With r2SCAN+D3(BJ), we obtain for a Te dopant on a Se site (next to 3 Pt) in trigonal HfPtS₂Se₂ (No. 156) (1 in every 8 substituted) a lattice parameter along the a axis of 3.671 Å, a c-axis length of 11.50 Å, an avg. dopant–NN distance (3 neighbors) of 2.613 Å and a per-atom volume change ΔV/V0 of 1.890 %. Calculations on AgTeCl3F3 (Fmm2) with PET-MAD-S 1.6 (machine-learned potential) yield an E_form of -1.20 eV/atom. Calculations on Pb substituting for Sn in Sr2SnO4 (P42/ncm) (1 in 4) with SevenNet-l3i5+D3(BJ) (machine-learned potential) yield a ΔE_sub of 2.88 eV. Calculations on the (110) tetragonal Rh₂AgSi surface (No. 123) (6.1-Å-thick slab) with hybrid DFT (HSE06) (remark: doubtful: it includes the strain energy of another functional's geometry) yield a surface formation energy of 1.64 J m-2. Calculations on the neutral Te vacancy in rhombohedral Cd₃ZnSe₃Te (No. 160) (32-atom supercell, elemental reference states) with DFT (r2SCAN) yield an energy of formation of 2.47 eV. With hybrid DFT (HSE06), we obtain for orthorhombic Zr₃CAs (No. 63) a calculated electronic band gap of 0.00 eV. Calculations on the neutral S vacancy (site 1 of 3) in monoclinic ordered ZrS₁.₅Te₀.₅ (No. 12) (36-atom supercell, elemental reference states) with DFT (LDA) (remark: doubtful: it includes the strain energy of another functional's geometry) yield an energy of formation of 3.34 eV. With DFT-PBEsol, we obtain for the (110) cubic PdNiSb surface (No. 216) (6.2-Å-thick slab) an average DOS within approximately ±0.2 eV of the Fermi level of 0.834 states/eV per atom. Calculations on an As dopant on an O site in rutile SnO₂ (x_As = 6.25%) with r2SCAN+D3(BJ) yield a M_tot per cell of 1 Bohr magnetons and a maximum atom-resolved spin moment of 0.441 Bohr magnetons. With DFT (r2SCAN), we obtain for the (100) surface of Ag8As (I4/mmm) (17.3 Å film) a work function Φ of 4.09 eV. With DFT (r2SCAN), we obtain for a neutral La-on-Y antisite (site 1 of 2) in tetragonal LaY₃Pd₁₂ (No. 123) (32-atom supercell, elemental reference states) an energy of formation of 0.27 eV. With DFT (r2SCAN), we obtain for hexagonal Au₂Ag₇ (No. 189) an E_form of -0.02 eV/atom. With MACE-MPA-0+D3(BJ) (machine-learned potential), we obtain for rhombohedral USOCl₂ (No. 160) an average volume per atom of 24.0 Å3/atom. Calculations on monoclinic ordered ZnSe₀.₂₅S₀.₇₅ (No. 8) with DFT-PBEsol yield a Voigt–Reuss–Hill shear modulus of 32.11 GPa, an E_Hill of 84.27 GPa, a ν_VRH of 0.312, an aggregate compressional wave velocity VP of 5.095 km s⁻¹, a transverse elastic wave velocity in the polycrystal of 2.663 km s⁻¹ and a Debye characteristic temperature from elastic data of 326.7 K. Calculations on tetragonal SnInO₄ (No. 119) with DFT-PBEsol yield an average DOS within approximately ±0.4 eV of the Fermi level of 1.057 states/eV per atom. Calculations on orthorhombic Ni₅Sn (No. 65) with DFT (r2SCAN) (remark: doubtful: it includes the strain energy of another functional's geometry) yield an E_form of -0.05 eV/atom. Calculations on monoclinic AlMo₆ (No. 12) with DFT (r2SCAN) yield an average volume per atom of 15.5 Å3/atom. With hybrid DFT (HSE06), we obtain for orthorhombic AuAg₄In (No. 65) an average DOS within approximately ±0.2 eV of the Fermi level of 0.248 states/eV per atom. With DFT-PBEsol, we obtain for Nb substituting for Ca in CaGe2O5 (P-1) (25% Nb) (remark: doubtful: the moment doesn't fit the electron count, so bands are partly filled on this k-mesh) a M_tot per cell of 1.994 Bohr magnetons and a maximum atom-resolved spin moment of 1.059 Bohr magnetons. Calculations on monoclinic Ti₃NbCo₄Si₄ (No. 6) with DFT (r2SCAN) yield an average bond length from Nb to its 10 closest atoms of 2.703 Å and an average bond length from Ti to its 10 closest atoms of 2.687 Å. Calculations on orthorhombic Sc₄SnS₃ (No. 65) with HISS yield an average volume per atom of 19.4 Å3/atom. With PET-OMat-S (machine-learned potential), we obtain for monoclinic La₆CuSe₅ (No. 12) an average volume per atom of 28.4 Å3/atom. Calculations on a Cd dopant on an Ag site (11-fold site) in hexagonal YAg₆Al₄ (No. 187) (1 in every 18 substituted) with DFT (r2SCAN) yield a ΔE_sub of 0.19 eV. Calculations on a neutral Hf-on-Cu antisite in cubic HfCu₄Al (No. 216) (48-atom host supercell) with DFT-PBEsol yield an average DOS within approximately ±0.4 eV of the Fermi level of 0.464 states/eV per atom. With hybrid DFT (HSE06), we obtain for 2H delafossite AgAlO₂ a calculated width of the largest electronic gap close to EF of 2.903 eV and a calculated energy gap between occupied and unoccupied states of 2.903 eV. In experiments on AgAlO2 (orthorhombic β, Pna21), the band gap is 2.95 eV. With vdW-DF3-opt2, we obtain for the (10-10) surface of Ti3Cu4Si2 (P-62m) (10.5 Å film) an average DOS within approximately ±0.2 eV of the Fermi level of 0.662 states/eV per atom. Calculations on the (100) orthorhombic Mg₂MnSe₃ surface (No. 44) (4.2-Å-thick slab) with DFT-PBEsol (remark: not the ground state) yield a calculated electronic band gap of 1.36 eV. With DFT-PBEsol, we obtain for a Ni dopant on a Co site in tetragonal NbIrCo₂ (No. 123) (1 in every 16 substituted) a lattice parameter along the a axis of 3.721 Å, a c-axis length of 3.665 Å, an avg. dopant–NN distance (12 neighbors) of 2.627 Å and a per-atom volume change ΔV/V0 of 0.115 %. With DFT-PBEsol, we obtain for a (001) film of Cr3Co (about 8 Å thick ({110} on the underlying cubic axes), with Ni for the outermost Co) (remark: doubtful) an average DOS within approximately ±0.2 eV of the Fermi level of 1.166 states/eV per atom, a near-EF spin polarization of 32.89 % and a maximum atom-resolved spin moment of 1.703 Bohr magnetons. Calculations on a B dopant on a Cu site in orthorhombic CuSiO₃ (No. 51) (1 in every 8 substituted) with r2SCAN+D3(BJ) (remark: not the ground state) yield a ΔE_sub of 0.21 eV. Calculations on Sb substituting for Pt in PtTe (P63/mmc) (1 in 16) with DFT (r2SCAN) (remark: doubtful: two programs disagree under PBEsol) yield a ΔE_sub of 1.30 eV. With HISS, we obtain for Co substituting for Ti in TiS3 (P21/m) (12.5% Co) a M_tot per cell of 1 Bohr magnetons.